Simulation summary

AgCd$_2$GaSe$_2$S$_2$ (Cm, monoclinic), (010)-oriented surface; r2SCAN+rVV10; γ$_{surf}$: 0.3 J m⁻²
ScNi$_5$ (P6/mmm, hexagonal), (11$\bar{2}$2)-oriented surface; DFT-r2SCAN; vacuum work function: 4.2 eV
ScPd$_7$Si$_2$ (I4/mmm, tetragonal), (105)-oriented surface; DFT-r2SCAN; γ$_{surf}$: 1.6 J m⁻²
Mn$_3$N (P6$_3$22, hexagonal); DFT-r2SCAN; formation energy from the elements: -0.3 eV per atom [measured: Mn3N (phase not stated): formation enthalpy = -31.2 kcal/mol (298 K)]
double perovskite Ba$_2$MgTeO$_6$; DFT-HSE06; calculated band gap: 4.1 eV
KRu$_2$Sb$_2$ (I4/mmm, tetragonal), (001)-oriented surface; r2SCAN+rVV10; γ$_{surf}$: 0.5 J m⁻²
InSiTe$_3$ (P$\bar{3}$1m, trigonal); r2SCAN+rVV10; density: 5.56 g/cm³; energy relative to the most stable decomposition products: -39 meV/atom; cohesive energy of the solid: 3.27 eV per atom
cinnabar-type HgSe, Cu-for-Hg substitution (Cu$_{\mathrm{Hg}}$); r2SCAN+rVV10, against HSE06's band edges; defect acceptor level above the valence band edge: 0.69 eV; deepest defect level measured from the nearest band edge: 0.69 eV
MgCd$_7$O$_8$ (Fm$\bar{3}$m, cubic); DFT-HSE06; formation energy from the elements: -1.2 eV per atom
KBaBiWO6 (F-43m), (100) surface; r2SCAN+rVV10 (remark: about 1.9 eV more on a face of like energy; a learned potential puts a cut that couldn't be used 0.07 J/m² lower; the crystal distorts in a learned potential); electron affinity (semilocal DFT): 1.35 eV; VBM depth below vacuum (semi-local functional): 3.58 eV
HgTi3N2 (P63/mmc); DFT-PBEsol; atomic volume: 12 Å3/atom
Sc2Pd3Ag3 (P63/mmc); DFT-r2SCAN; atomic volume: 17 Å3/atom
Zn$_3$CoFe$_8$O$_{16}$ (P$\bar{4}$m2, tetragonal); r2SCAN+U; calculated band gap: 1.3 eV
In$_7$AlSb$_8$ (F$\bar{4}$3m, cubic); a search for surface states (r2SCAN) (remark: a narrow gap among heavy atoms, without spin-orbit coupling); calculated band gap narrowing due to unoccupied surface states: 0.00 eV; calculated energy by which filled surface states extend into the bandgap: 0.00 eV; calculated energy range of the band gap covered by surface states: 0.00 eV
(112) kesterite Ag2ZnGeS4 surface; DFT-r2SCAN; γ$_{surf}$: 0.5 J m⁻²
Co2GeO4 (Fd-3m), (100) surface; learned potential, on a structure that it relaxed and DFT didn't; E$_{ads}$ of COOH (MLIP energy and geometry, no DFT relaxation): -0.80 eV; E$_{ads}$ of HCOO (MLIP energy and geometry, no DFT relaxation): -1.30 eV; ΔE$_{ads}$(COOH) − ΔE$_{ads}$(HCOO) predicted by a machine-learning force field (MLFF) on a structure relaxed by the MLFF rather than DFT: 0.51 eV
TiTa3O6 (R-3); r2SCAN+rVV10; shear modulus μ: 84 GPa; Young's modulus: 216 GPa
RbAg3Cd2 (Cmcm); DFT-r2SCAN; bulk modulus K: 40 GPa
Ni$_3$RuGe$_4$ (Pm, monoclinic), (011)-oriented surface, spin polarization neglected; DFT-r2SCAN; γ$_{surf}$: 1.4 J m⁻²
Lu2SI2 (R-3m); DFT-r2SCAN; formation energy from the elements: -1.7 eV per atom
Si$_2$Te$_3$ (P$\bar{3}$1m, trigonal); r2SCAN+D4; density: 5.12 g/cm³; energy relative to the most stable decomposition products: 108 meV/atom; Fermi-level density of states: 0.41 per eV per atom [measured: Si2Te3 (hexagonal, P-31c): density = 4.5 g/cm³]
Ag$_2$HgSiSe$_4$ (I$\bar{4}$2m, tetragonal); HSE06+D3; calculated band gap: 1.0 eV
CaCu$_3$Ni$_4$V$_{16}$O$_{48}$ (C2, monoclinic); DFT-HSE06 (remark: the magnetic order is undecided); site magnetic moment (max.): 1.72 μ_B; saturation magnetization: 0.13 T; energetic preference for ferromagnetism over the lowest-lying alternative ordering: 0.0 meV per magnetic atom
Ti$_2$CN (R$\bar{3}$m, rhombohedral), S interstitial (S$_{\mathrm{i}}$); DFT-r2SCAN; relaxation volume Ω$_{rel}$ of an interstitial sulfur atom: 22.5 Å3; total magnetic moment of the cell with one extra S atom relative to the pristine cell: 0.00 μ_B